{"compound": "AlB2PAs2", "space_group": "Imm2", "system": "(100) surface, 8.8 Å film", "method": "DFT-LDA", "electron affinity [eV]": 4.8}
{"compound": "hexagonal Mg₃Ir₂RhGa₃", "space_group": "#189", "method": "PET-OMAD-S (machine-learned potential)", "heat of formation [eV/atom]": -0.5}
{"compound": "rhombohedral ScZr₃O", "space_group": "#166", "system": "substitutional tungsten on the zirconium site (W_{Zr}), 1 out of 21", "method": "DFT (r2SCAN)", "energy of substitution [eV]": 2.1}
{"compound": "hexagonal Y₂NiGe₃", "space_group": "#191", "system": "neutral antisite germanium on the nickel sublattice (Ge_{Ni}), 24-atom supercell, elemental reference states", "method": "DFT (PBEsol)", "remark": "doubtful", "ΔEf [eV]": 1.8}